Calculated properties

At the GGA-PBE level, a neutral C antisite on the N site (site 4 of 4) in CHf4N4Ti (Cm) (30-atom supercell) shows a density of states within about 0.4 eV of the Fermi energy of 0.262 states/eV per atom. According to SCAN, GeMg2O8SiZn2 (Cm) (remark: doubtful: it includes the strain energy of another functional's geometry) has a mixing energy relative to MgZnGeO4 and MgZnSiO4 in the C2/m structure of 0.784 meV atom⁻¹. According to HSE06@PBE, AlGaN2 (Cm) has a calculated smallest valence-to-conduction band gap at the same k-point of 4.021 eV. According to MACE-MPA-0 (machine-learned potential), ZrGeSi2N4O2 (P1) has a B0 of 91 GPa. According to SevenNet-l3i5+D3(BJ) (machine-learned potential), Ge2O6Ti (C2) has a ΔEf of -2.1 eV per atom. According to SevenNet-0 (machine-learned potential), Cd2In2MgO8Si (Cm) (remark: doubtful: the cell and its end members may not have kept one structure) has a mixing energy relative to Cd3In2SiO8 and Mg3In2SiO8 in the Cm structure of 5.307 meV atom⁻¹. At the GGA-PBE level, a neutral Te antisite on the Pd site in 1T-PdTe2 (27-atom supercell) shows a density of states within about 0.4 eV of the Fermi energy of 0.451 states/eV per atom. At the GGA-PBE level, a (001) film of Cu (about 11 Å thick, with Al for the outermost Cu) shows a density of states within about 0.2 eV of the Fermi energy of 0.444 states/eV per atom.